Tl2CO3 (C2/m) was studied in r2SCAN+rVV10 and r2SCAN, where its frequency of the strongest IR mode equals 1349 cm⁻¹, its intensity of the strongest IR band equals 2011 km/mol, its sum of infrared (IR) band intensities equals 4718 km/mol and its ωLO,max equals 1457 cm⁻¹.
Within r2SCAN+rVV10 and r2SCAN, LiMnO₄·3H₂O (P6₃mc) is found to have a frequency of the strongest IR mode of 3637 cm⁻¹, an intensity of the strongest IR band of 4591 km/mol, a sum of infrared (IR) band intensities of 10208 km/mol and an ωLO,max of 3679 cm⁻¹.
Within r2SCAN+U and HSE06, CrUO₄ (Pbcn) is found to have a frequency of the strongest IR mode of 455 cm⁻¹, an intensity of the strongest IR band of 2001 km/mol, a sum of infrared (IR) band intensities of 7006 km/mol and an ωLO,max of 732 cm⁻¹.
Within r2SCAN+rVV10 and r2SCAN, InTeCl (P2₁/c) is found to have a frequency of the strongest IR mode of 303 cm⁻¹, an intensity of the strongest IR band of 59.0 km/mol, a sum of infrared (IR) band intensities of 477 km/mol and an ωLO,max of 317 cm⁻¹.
Within r²SCAN, 2H-CuScO₂ (P6₃/mmc) is found to have a frequency of the strongest IR mode of 355 cm⁻¹, an intensity of the strongest IR band of 2089 km/mol, a sum of infrared (IR) band intensities of 3016 km/mol and an ωLO,max of 747 cm⁻¹.
Within r²SCAN, Ag₂SiS₃ (Cmc2₁) is found to have a frequency of the strongest IR mode of 567 cm⁻¹, an intensity of the strongest IR band of 616 km/mol, a sum of infrared (IR) band intensities of 2125 km/mol and an ωLO,max of 602 cm⁻¹.
Within r²SCAN, β-BiF₃ is found to have a frequency of the strongest IR mode of 95 cm⁻¹, an intensity of the strongest IR band of 636 km/mol, a sum of infrared (IR) band intensities of 1931 km/mol and an ωLO,max of 475 cm⁻¹.
Within r2SCAN+rVV10 and r2SCAN, C₂H₄Cl₂Pt (P1̄) is found to have a frequency of the strongest IR mode of 1039 cm⁻¹, an intensity of the strongest IR band of 29.8 km/mol, a sum of infrared (IR) band intensities of 353 km/mol and an ωLO,max of 3231 cm⁻¹.
Within r²SCAN, Sr₂BiSbO₆ (C2/m) is found to have a frequency of the strongest IR mode of 518 cm⁻¹, an intensity of the strongest IR band of 1580 km/mol, a sum of infrared (IR) band intensities of 9912 km/mol and an ωLO,max of 672 cm⁻¹.
Within r²SCAN, AgAlS₂ (R3m) is found to have a frequency of the strongest IR mode of 319 cm⁻¹, an intensity of the strongest IR band of 1299 km/mol, a sum of infrared (IR) band intensities of 1967 km/mol and an ωLO,max of 484 cm⁻¹.
Within r²SCAN, SiO₂ (C222) is found to have a frequency of the strongest IR mode of 1084 cm⁻¹, an intensity of the strongest IR band of 590 km/mol, a sum of infrared (IR) band intensities of 2350 km/mol and an ωLO,max of 1277 cm⁻¹.
Within r²SCAN, YBiMg₂O₆ (R3) is found to have a frequency of the strongest IR mode of 449 cm⁻¹, an intensity of the strongest IR band of 1951 km/mol, a sum of infrared (IR) band intensities of 7191 km/mol and an ωLO,max of 652 cm⁻¹.
Within r2SCAN+U and HSE06, LaMnO₄ (P2₁/c) is found to have a frequency of the strongest IR mode of 744 cm⁻¹, an intensity of the strongest IR band of 1014 km/mol, a sum of infrared (IR) band intensities of 5309 km/mol and an ωLO,max of 912 cm⁻¹.
Within r²SCAN, Ag₂ZnSiO₄ (Pc) is found to have a frequency of the strongest IR mode of 895 cm⁻¹, an intensity of the strongest IR band of 773 km/mol, a sum of infrared (IR) band intensities of 4379 km/mol and an ωLO,max of 955 cm⁻¹.
Within r²SCAN, Ag2AlSbS4 (P1) is found to have a frequency of the strongest IR mode of 461 cm⁻¹, an intensity of the strongest IR band of 807 km/mol, a sum of infrared (IR) band intensities of 3608 km/mol and an ωLO,max of 494 cm⁻¹.
Within r²SCAN, Sc₂(CN₂)₃ (R3̄c) is found to have a frequency of the strongest IR mode of 2082 cm⁻¹, an intensity of the strongest IR band of 14810 km/mol, a sum of infrared (IR) band intensities of 23322 km/mol and an ωLO,max of 2270 cm⁻¹.
Within r²SCAN, Ba₂(C₃O₃N₃)(OCN) (P1̄) is found to have a frequency of the strongest IR mode of 1429 cm⁻¹, an intensity of the strongest IR band of 2328 km/mol, a sum of infrared (IR) band intensities of 9804 km/mol and an ωLO,max of 2267 cm⁻¹.
ordered inverse spinel Zn₂SnO₄ (P4₁22) was studied in r²SCAN, where its frequency of the strongest IR mode equals 389 cm⁻¹, its intensity of the strongest IR band equals 552 km/mol, its sum of infrared (IR) band intensities equals 4098 km/mol and its ωLO,max equals 657 cm⁻¹.
Ba₂CuSi₂O₇ (C2/c) was studied in r2SCAN and HSE06, where its frequency of the strongest IR mode equals 906 cm⁻¹, its intensity of the strongest IR band equals 1824 km/mol, its sum of infrared (IR) band intensities equals 7831 km/mol and its ωLO,max equals 1048 cm⁻¹.
Ba₂AuP (R3m) was studied in r2SCAN+rVV10 and r2SCAN, where its frequency of the strongest IR mode equals 184 cm⁻¹, its intensity of the strongest IR band equals 1014 km/mol, its sum of infrared (IR) band intensities equals 1548 km/mol and its ωLO,max equals 247 cm⁻¹.
Within r2SCAN+U and HSE06, Be₃Mn₄Ge₃O₁₂Se (P4̄3n) is found to have a frequency of the strongest IR mode of 766 cm⁻¹, an intensity of the strongest IR band of 5931 km/mol, a sum of infrared (IR) band intensities of 14481 km/mol and an ωLO,max of 873 cm⁻¹.
Ba₃Fe₂TeO₉ (P6₃mc) was studied in r2SCAN+U and HSE06, where its frequency of the strongest IR mode equals 597 cm⁻¹, its intensity of the strongest IR band equals 2289 km/mol, its sum of infrared (IR) band intensities equals 12722 km/mol and its ωLO,max equals 742 cm⁻¹.
Within r2SCAN+rVV10 and r2SCAN, S (P3₂21) is found to have a frequency of the strongest IR mode of 427 cm⁻¹, an intensity of the strongest IR band of 2.04 km/mol, a sum of infrared (IR) band intensities of 4.55 km/mol and an ωLO,max of 501 cm⁻¹.
Within r2SCAN+rVV10 and r2SCAN, wurtzite ZnTe is found to have a frequency of the strongest IR mode of 182 cm⁻¹, an intensity of the strongest IR band of 165 km/mol, a sum of infrared (IR) band intensities of 258 km/mol and an ωLO,max of 209 cm⁻¹. In experiments on ZnTe (zincblende, F-43m), the zone-centre LO phonon is 205 cm⁻¹.